According to r²SCAN, Pt (platinum) [R$\bar{3}$m] (-2% biaxial strain in the (0001) plane) has a N(E) within ~0.2 eV of E$_F$ of 1.421 states/eV per atom, an avg. Fermi velocity v$_F$ of 4.581 10⁵ m/s, an energy relative to the unstrained structure of 17.45 meV atom⁻¹ and a ⟨σ$_∥$⟩ (tension positive) of -10.06 GPa.
At the GW (G0W0@r²SCAN) level, Na2SnBrI3 [I4mm] shows a theoretical minimum vertical band gap of 1.845 eV.
According to LDA, a two-dimensional structure of CrS$_4$Sb (remark: not the ground state) has a theoretical bandgap energy of 0.00 eV.
At the r²SCAN level, CsSrCO3F [P-6m2] (-2% biaxial strain in the (11-20) plane) shows a theoretical minimum vertical band gap of 4.955 eV.